Computed values

LiBaBi2Br (space group P4/nmm) by r²SCAN+rVV10 → energy above competing phases 23 meV/atom, states at Fermi level 0.36 per eV per atom
KAcO2 (space group P63/mmc) by r2SCAN meta-GGA → energy above competing phases 14 meV/atom